Simulation summary

[BEEF-vdW] Cu3Pt3Ag2 [R-3m, no. 166]: electronic density of states near the Fermi level (within about 0.4 eV) = 0.454 states/eV per atom, ΔE_mix vs. R-3m Pt5Cu3 and R-3m Ag5Cu3 = 17.82 meV/atom
[HSEsol] ordered Sc2Te0.5Se0.5 [P2_1/m, no. 11], Bi incorporated on the Sc sublattice (11-fold site), 1 in 16: electronic density of states near the Fermi level (within about 0.4 eV) = 0.631 states/eV per atom
[HSE] InNiGe [F-43m], neutral In vacancy, 24-atom cell: electronic density of states near the Fermi level (within about 0.4 eV) = 0.369 states/eV per atom
[GGA-PBEsol] Sn2SSe2Te [Imm2, no. 44]: electronic density of states near the Fermi level (within about 0.4 eV) = 0.218 states/eV per atom, G_H = 18.08 GPa, Young's modulus (Voigt–Reuss–Hill average) = 46.16 GPa, Hill-averaged Poisson ratio = 0.276, polycrystalline longitudinal sound velocity = 3.207 km s⁻¹, transverse elastic wave velocity in the polycrystal = 1.783 km s⁻¹
[optB88-vdW] Sr2Rh4Sn3Bi [P-4m2]: electronic density of states near the Fermi level (within about 0.4 eV) = 0.609 states/eV per atom
[AM05] Al6Ga2Ru [P31m, no. 157], neutral Ru antisite on the Al site (13-fold site), 27-atom cell: electronic density of states near the Fermi level (within about 0.4 eV) = 0.368 states/eV per atom
[HSE] A15 RhCr3: electronic density of states near the Fermi level (within about 0.4 eV) = 0.951 states/eV per atom
[r²SCAN] In3AlAsSb3 [P3m1], Sn substituting for Al, 1 in 4: electronic density of states near the Fermi level (within about 0.4 eV) = 0.083 states/eV per atom
[GGA-PBEsol] cubic niobium-three-tin, Mg incorporated on the Nb sublattice, 1 in 24: electronic density of states near the Fermi level (within about 0.4 eV) = 0.980 states/eV per atom
[HSE] In2V3HfC2 [P3m1, no. 156], Ti incorporated on the vanadium sublattice (site 3 of 3), 1 in 12: electronic density of states near the Fermi level (within about 0.4 eV) = 0.418 states/eV per atom
[r2SCAN+D3(BJ)] NbWMo2C2 [P21]: electronic density of states near the Fermi level (within about 0.4 eV) = 0.474 states/eV per atom
[HSE] rutile iridium(IV) oxide: electronic density of states near the Fermi level (within about 0.4 eV) = 0.374 states/eV per atom
[r2SCAN+SOC] Ag2AuSiSe4 [I-42m, no. 121], Sb incorporated on the Si sublattice, 1 in 4: electronic density of states near the Fermi level (within about 0.4 eV) = 0.451 states/eV per atom
[r²SCAN] A15 PtMo3, As incorporated on the Pt sublattice, 12.5% As: electronic density of states near the Fermi level (within about 0.4 eV) = 0.876 states/eV per atom
[HSE] Sr2MgPd4Sb3 [P-4m2]: electronic density of states near the Fermi level (within about 0.4 eV) = 0.328 states/eV per atom
[r²SCAN] D022 VPt3 [I4/mmm], Sn substituting for V, 1 in 9: electronic density of states near the Fermi level (within about 0.4 eV) = 0.845 states/eV per atom, DOS spin polarization near E_F = 33.90 %, maximum site-projected spin moment = 1.418 Bohr magnetons
[r2SCAN+rVV10] Nb2W2STe7 [P3m1], neutral Nb-on-W antisite (next to 3 S and 3 Te), 36-atom cell: electronic density of states near the Fermi level (within about 0.4 eV) = 0.527 states/eV per atom
[optB88-vdW] V2CoS4 [C2/m, no. 12]: electronic density of states near the Fermi level (within about 0.4 eV) = 0.642 states/eV per atom
[HSE] InZnPt2Sr [I-4m2, no. 119], neutral Pt antisite on the In site, 25-atom cell: electronic density of states near the Fermi level (within about 0.4 eV) = 0.342 states/eV per atom
[SOGGA] In25Tl2Pd18 [R3m, no. 160], far pair: electronic density of states near the Fermi level (within about 0.4 eV) = 0.281 states/eV per atom
[HSE] V3TiO8 [P1, no. 1], Al incorporated on the vanadium sublattice (site 1 of 3), 1 in 9 (remark: doubtful: the cell isn't fully relaxed): electronic density of states near the Fermi level (within about 0.4 eV) = 0.000 states/eV per atom, total spin magnetic moment of the cell = 7 Bohr magnetons, maximum site-projected spin moment = 0.837 Bohr magnetons
[HSE] Sn2Pt4LaCa [P-6m2, no. 187]: electronic density of states near the Fermi level (within about 0.4 eV) = 0.411 states/eV per atom
[DFT-LDA] AuCuNi6Hf8 [Cm, no. 8]: electronic density of states near the Fermi level (within about 0.4 eV) = 0.785 states/eV per atom
[HSE] In9LaCa2 [P4/mmm, no. 123], Cd incorporated on the In sublattice (site 4 of 4), 1 in 18: electronic density of states near the Fermi level (within about 0.4 eV) = 0.410 states/eV per atom